DFT-r2SCAN predicts that the (010) monoclinic PdCo3SiGe3 surface (space group Cm, monoclinic) (5.4 Å thin film) has a work function of 4.82 eV.
DFT-HSE06 predicts that neutral silicon on the palladium site (11-fold site) in tetragonal YPd5Si (space group P4/mmm, tetragonal) (28 atoms per supercell) has a density of states within about 0.4 eV of the Fermi level of 0.236 states/eV per atom.
DFT-r2SCAN predicts that substitutional tungsten on the tantalum site in trigonal tantalum digermanide (space group P3_212, trigonal) (1 out of 9) has a density of states within about 0.4 eV of the Fermi level of 0.296 states/eV per atom.
TASK gives Cd2TaN3 (space group C2/m) a theoretical band gap of 1.94 eV.
r2SCAN+SOC predicts that the (10-10) surface of Ti6PtGe2 (space group P-62m) (12.4 Å film) has a density of states within about 0.2 eV of the Fermi level of 1.191 states/eV per atom.
PET-OMat-S (machine-learned potential) gives Ag3Au3Cu (space group Imm2) (remark: doubtful: the cell and its end members may not have kept one structure) an energy of mixing from Ag6Cu and Au6Cu in the Immm structure of -50.02 meV/atom.
DFT-r2SCAN gives the (101) tetragonal K2MnCl4Br2 surface (space group I4/mmm, tetragonal) (17.0 Å thin film) a largest spin moment on one atom of 3.070 μB.
DFT-r2SCAN gives substitutional lead on the rhodium site in B2 rhodium aluminide (space group Pm-3m, cubic) (1 out of 16) a lattice constant a of 3.014 Å, a mean distance from the doped site to its 8 nearest neighbours of 2.753 Å and a change in volume per atom of 3.723 %.
DFT-r2SCAN predicts that the (100) surface of CaRuCuSi2 (space group I-4m2) (11.9 Å film) has a mean distance to the nearest neighbour of 2.480 Å, a distance between the film's outermost nuclei of 10.39 Å and a shortest distance between two atoms of 2.295 Å.
PET-OMat-S (machine-learned potential) gives tetragonal Mn2Al (space group I4/mmm, tetragonal) a shear modulus (Hill average) of 130.2 GPa, a Young's modulus (Hill average) of 322.1 GPa, an elastic constant C11 of 369.6 GPa, an elastic constant C12 of 129.8 GPa, an elastic constant C13 of 147.3 GPa and an elastic constant C33 of 263.9 GPa.
DFT-r2SCAN predicts that the (110) CsCl-type ScPt surface (13.8 Å thin film) has a work function of 3.61 eV.
DFT-HSE06 gives cubic ordered NaCdAs0.25P0.75 (space group P-43m, cubic) a mean electron effective mass of 0.05 electron masses.
MACE-MPA-0 (machine-learned potential) gives monoclinic LaLu3O6 (space group Cm, monoclinic) a volume of 13.9 Å³ per atom.
DFT-r2SCAN predicts that triclinic ordered Ba0.5Sr1.5SnTe3 (space group P1, triclinic) has a hole mass (harmonic mean over directions) of 0.705 m_e and an energy of mixing from Ba2SnTe3 and Sr2SnTe3 in the C2/c structure of 4.806 meV/atom.
DFT (LDA) predicts that a thin film exposing the (110) face of SrSiAs2 (thickness t ≈ 10 Å (ordered-cell indices), Bi substitution at the outermost As sites) has an ionization potential of 4.58 eV.
DFT-r2SCAN gives a two-dimensional structure of AcFI2 an electron affinity of 3.07 eV.
PBEsol+SOC predicts that the (0001) surface of Pt2Cu (space group P63/mmc) (13.2 Å film) has a work function of 5.77 eV.
DFT-HSE06 gives the (11-20) hexagonal AgAuAl2O4 surface (space group P-6m2, hexagonal) (7.2 Å thin film) an ionization potential of 4.78 eV.
r2SCAN+D3(BJ)+SOC predicts that the (11-20) trigonal RbSnInCl6 surface (space group P312, trigonal) (14.1 Å thin film) (remark: doubtful: it includes the strain energy of another functional's geometry) has a surface energy of 0.13 J/m².
DFT-HSE06 gives a thin film exposing the (111) face of Mn3Sb (film thickness ~9 Å) a theoretical band gap of 0.00 eV.
DFT-PBEsol predicts that the (10-11) rhombohedral Nb6Mn7 surface (space group R-3m, rhombohedral) (12.4 Å thin film) has a density of states within about 0.2 eV of the Fermi level of 1.363 states/eV per atom, a spin polarisation near the Fermi level of 3.54 % and a largest spin moment on one atom of 3.188 μB.
SevenNet-0 (machine-learned potential) gives the neutral tellurium self-interstitial in monoclinic AuGa5Te8 (space group C2, monoclinic) (supercell size: 56 atoms, reference: pure elements) a formation energy of 1.19 eV.
DFT-HSE06 gives the (110) tetragonal ordered Hf0.5Ti1.5Cu surface (space group P4mm, tetragonal) (6.3 Å thin film) a theoretical band gap of 0.00 eV.
SOGGA predicts that the (100) surface of YRh2Zn4 (space group P42/mnm) (14.7 Å film) (remark: doubtful: it includes the strain energy of another functional's geometry) has a surface energy of 1.84 J/m².